Relaxed structures from a DFT study of the reaction Co(CO)4* → Co(CO)3* + CO* on Si-terminated CoSi2(111) precovered with 8.1 H per nm²

They can include metastable forms and reference structures, such as a clean host or a free molecule. Learned potentials proposed many of the starting structures, and made any amorphous part.

A slab (Co36H9Si72), relaxed in rev-vdW-DF2 with the first 54 atoms held:
117
Lattice="11.3475 0 0 -5.6737 9.8272 0 0 0 27.5" pbc="T T F"
Si 0 2.184 6
Si 3.783 2.184 6
Si 7.565 2.184 6
Si -1.891 5.46 6
Si 1.891 5.46 6
Si 5.674 5.46 6
Si -3.782 8.735 6
Si 0 8.735 6
Si 3.783 8.735 6
Co 1.891 1.092 6.772
Co 5.674 1.092 6.772
Co 9.456 1.092 6.772
Co 0 4.368 6.772
Co 3.783 4.368 6.772
Co 7.565 4.368 6.772
Co -1.891 7.643 6.772
Co 1.891 7.643 6.772
Co 5.674 7.643 6.772
Si 0 0 7.544
Si 3.783 0 7.544
Si 7.565 0 7.544
Si -1.891 3.276 7.544
Si 1.891 3.276 7.544
Si 5.674 3.276 7.544
Si -3.783 6.552 7.544
Si 0 6.552 7.544
Si 3.783 6.552 7.544
Si 1.891 1.092 9.088
Si 5.674 1.092 9.088
Si 9.456 1.092 9.088
Si 0 4.368 9.088
Si 3.783 4.368 9.088
Si 7.565 4.368 9.088
Si -1.891 7.643 9.088
Si 1.891 7.643 9.088
Si 5.674 7.643 9.088
Co 0 0 9.861
Co 3.783 0 9.861
Co 7.565 0 9.861
Co -1.891 3.276 9.861
Co 1.891 3.276 9.861
Co 5.674 3.276 9.861
Co -3.783 6.552 9.861
Co 0 6.552 9.861
Co 3.783 6.552 9.861
Si 0 2.184 10.633
Si 3.783 2.184 10.633
Si 7.565 2.184 10.633
Si -1.891 5.46 10.633
Si 1.891 5.46 10.633
Si 5.674 5.46 10.633
Si -3.782 8.735 10.633
Si 0 8.735 10.633
Si 3.783 8.735 10.633
Si 7.57 0.002 12.184
Si -1.887 3.276 12.174
Si 1.897 3.263 12.179
Si 5.679 3.268 12.173
Si 0.001 6.547 12.191
Si 3.793 6.553 12.184
Si 7.557 6.553 12.181
Si -5.664 9.825 12.179
Si -1.895 9.825 12.186
Co 0 2.182 12.938
Co 7.576 2.189 12.943
Co 1.904 5.449 12.931
Co 5.673 5.446 12.949
Co -1.902 5.458 12.944
Co -0.004 8.732 12.947
Co 3.798 8.738 12.948
Co 3.794 2.179 12.953
Co -3.785 8.735 12.972
Si 1.889 1.09 13.708
Si 5.679 1.087 13.713
Si 9.466 1.088 13.716
Si -0.001 4.364 13.699
Si 3.781 4.356 13.73
Si 7.562 4.367 13.73
Si 1.896 7.648 13.702
Si 5.68 7.643 13.724
Si -1.901 7.651 13.725
Si 3.77 2.147 15.242
Si -0.018 2.182 15.227
Si 7.591 2.185 15.207
Si 5.633 5.447 15.214
Si -1.911 5.477 15.22
Si 1.875 5.472 15.201
Si 3.825 8.759 15.244
Si -0.039 8.746 15.253
Si -3.814 8.787 15.306
Co 1.872 1.137 16.035
Co -0.025 4.385 16.021
Co 1.893 7.661 16.01
Co 5.699 1.133 16.064
Co 9.438 1.1 16.092
Co 3.754 4.369 16.13
Co 7.552 4.367 16.139
Co -1.897 7.647 16.068
Co 5.672 7.597 16.078
Si -1.86 3.305 16.642
Si 1.822 3.311 16.638
Si 5.648 3.273 16.585
Si -3.767 6.562 16.605
Si 0.033 6.558 16.647
Si 3.723 6.576 16.643
Si 1.89 9.794 16.616
Si 3.778 0.024 16.807
Si -5.662 9.806 16.826
H 6.269 0.792 17.505
H 1.836 1.783 17.494
H 9.446 1.793 17.531
H 4.389 3.998 17.548
H 6.885 3.981 17.55
H -2.491 7.29 17.525
H 5.056 7.317 17.52
H 3.76 0.037 18.313
H -5.628 9.806 18.331
